Simulation summary

NaAgSnSe2 in Pmn21 was studied in HSEsol, where its magnetic moment equals 0.00 μ_B/atom. La2Mn3O9 in P-3m1 was studied in r²SCAN, where its magnetic moment equals 0.00 μ_B/atom. Li2AgPS4 in I-42m was studied in r²SCAN, where its magnetic moment equals 0.00 μ_B/atom. Within GGA-PBE, 3R-NbSe2 in R3m is found to have a magnetic moment of 0.00 μ_B/atom. Within r²SCAN+U, Cs2Fe2O(AsO4)2 in P-3m1 is found to have a magnetic moment of 0.00 μ_B/atom. NaPtGe in P213 was studied in r²SCAN, where its magnetic moment equals 0.00 μ_B/atom. Within r²SCAN, PtHfTe in P4/nmm is found to have a magnetic moment of 0.00 μ_B/atom. LiMn3C in Pm-3m was studied in r²SCAN, where its magnetic moment equals 0.00 μ_B/atom. Within r²SCAN+rVV10, LuTeI in R3m is found to have a magnetic moment of 0.00 μ_B/atom. Within r²SCAN, NiMnTe in F-43m is found to have a magnetic moment of 1.67 μ_B/atom. ZrPdH3 in Cmcm was studied in r²SCAN, where its magnetic moment equals 0.00 μ_B/atom. Within r²SCAN, ScAlSi2 in P-3m1 is found to have a magnetic moment of 0.00 μ_B/atom.